compound & symmetry & case & theory & energy of substitution [eV] \\
\hline
Au$_{3}$SnSb$_{2}$ & I4/mmm & $\mathrm{Mg_{Sn}}$, on 1 of 5 sublattice sites & PET-OMAD-S (machine-learned potential) & -0.51 \\